Calculated properties

We ran MACE-MPA-0 (machine-learned potential) on Sn3Si4Ge7 (space group #160) (ordered, space group R3m, 14% unlike pairs) and found that its energy difference ΔE with respect to the R3m arrangement having 29% dissimilar-atom pairs is -5.766 meV/atom.